Computed values

| compound | space group | case | method | remark | result |
|---|---|---|---|---|---|
| C4H4Cl2 | P-1 | P = 4.5 GPa | rVV10 | - | volume 11 Å³/atom |
| HfZr2Ni4Ge4 | Immm | - | PET-OMat-S (machine-learned potential) | without LO-TO splitting | highest zone-center phonon frequency 282 cm-1 |
| Hf5ZrMnMg5 | Imm2 | keeping the Hf5ZrMnZn5 lattice | hybrid DFT (HSE06) | - | computed band gap 0.0 eV |
| Cu2HfP2 | P-3m1 | -1.5% biaxial strain in the (0001) plane | hybrid DFT (HSE06) | - | volume 15 Å³/atom |
| SnBi2Se2Te2 | I-4m2 | - | DFT-PBEsol | - | formation energy -0.2 eV/atom |
| Mo7Co6 | R-3m | - | MACE-MPA-0 (machine-learned potential) | - | formation energy 0.0 eV/atom |
| NiAg | Pmma | ISPIN = 1 | DFT (r2SCAN) | - | density of states within about 0.4 eV of the Fermi level 1.516 states/eV per atom |
| C6H8I4Hg2N2 | P-1 | P = 8 GPa | r2SCAN+D3(BJ) | - | lattice constant a 3.927 Å; lattice constant b 7.470 Å; lattice constant c 10.37 Å; density 5.800 g/cm³; mean distance to the nearest neighbour 1.556 Å; shortest distance from C to its first shell of neighbours 1.082 Å |